First-principles data

| Crystal | Space group | Functional | Result |
|---|---|---|---|
| KLaW2O8 (potassium lanthanum double tungstate) | C2/m, #12 | r²SCAN+rVV10 | electron density-of-states effective mass 8.93 mₑ; DOS effective mass m_d* for holes 7.69 mₑ; smallest vertical gap to the next band up among states near the conduction band edge 0.00 eV; lightest principal electron mass 5.08 mₑ; m*_e along the heaviest axis 9.29 mₑ; abs(E_c↑ − E_c↓) 0.00 eV |
| Nd4O4S3 | Amm2, #38 | r²SCAN+rVV10 | electron density-of-states effective mass 0.84 mₑ; DOS effective mass m_d* for holes 1.65 mₑ; smallest vertical gap to the next band up among states near the conduction band edge 0.88 eV; lightest principal electron mass 0.18 mₑ; m*_e along the heaviest axis 2.98 mₑ; abs(E_c↑ − E_c↓) 0.00 eV |
| Ni5ZrO4(BO3)2 | Pnma | r²SCAN+U, at 300 K | electron density-of-states effective mass 10.18 mₑ; DOS effective mass m_d* for holes 4.68 mₑ |
| MgCdO2 | R-3m | DFT (r2SCAN) | electron density-of-states effective mass 0.26 mₑ; DOS effective mass m_d* for holes 10.63 mₑ; smallest vertical gap to the next band up among states near the conduction band edge 4.69 eV; lightest principal electron mass 0.24 mₑ; m*_e along the heaviest axis 0.27 mₑ; abs(E_c↑ − E_c↓) 0.00 eV |
| Ba2HgO2Cl2 | C2/m, #12 | DFT (r2SCAN) | electron density-of-states effective mass 0.67 mₑ; DOS effective mass m_d* for holes 11.26 mₑ; smallest vertical gap to the next band up among states near the conduction band edge 1.12 eV; lightest principal electron mass 0.68 mₑ; m*_e along the heaviest axis 0.71 mₑ; abs(E_c↑ − E_c↓) 0.00 eV |
| RbHg(NO3)Br2 | P63/mmc, #194 | r²SCAN+rVV10 | electron density-of-states effective mass 1.12 mₑ; DOS effective mass m_d* for holes 32.57 mₑ; smallest vertical gap to the next band up among states near the conduction band edge 0.10 eV; lightest principal electron mass 1.07 mₑ; m*_e along the heaviest axis 1.28 mₑ; abs(E_c↑ − E_c↓) 0.00 eV |
| Cd2ZnS3 | Cmc21 | r²SCAN+rVV10, without spin-orbit coupling, at 300 K | electron density-of-states effective mass 0.17 mₑ; DOS effective mass m_d* for holes 1.66 mₑ |
| ordered Ga0.5Al0.5N | P3m1, #156 | a calculation of effective masses (r²SCAN on HSE06's structure, without spin-orbit coupling) | electron density-of-states effective mass 0.25 mₑ; DOS effective mass m_d* for holes 2.80 mₑ; avg. m_h* 1.68 mₑ; smallest vertical gap to the next band up among states near the conduction band edge 2.75 eV; lightest principal electron mass 0.25 mₑ; m*_e along the heaviest axis 0.26 mₑ |
| InAl2N3 | Cmc21 | r²SCAN, without spin-orbit coupling, at 300 K | electron density-of-states effective mass 0.28 mₑ; DOS effective mass m_d* for holes 2.11 mₑ |